Computed values

the isolated neutral Be–In diatomic system (lowest-lying state found, measured from the free-atom dissociation limit) was studied in scalar-relativistic PBE0 (remark: not checked against measurements), where its E_int at R = 1.5 Å equals 6.135 eV, its E_int at R = 1.6 Å equals 4.117 eV, its E_int at R = 1.8 Å equals 1.738 eV, its E_int at R = 2 Å equals 0.370 eV, its E_int at R = 2.2 Å equals -0.345 eV and its E_int at R = 2.4 Å equals -0.622 eV.

Within PBE0-D3(BJ)/SMD//B3LYP-D4, Si–H bond breaking by F⁻ attack on Si(GeH3)2(SiH3)-H in water (cluster model for SiGe) (plus 3 explicit H2O, etchant conc. 1 M, proceeding associatively) (remark: this method missed its lab check) is found to have a Gibbs free energy barrier at 25 °C (largest rise from the reactants or any preceding minimum) of 123.7 kJ/mol and a common logarithm of the transition-state theory (TST) rate per bond per second in 1 molar etchant at 25 °C of -8.9.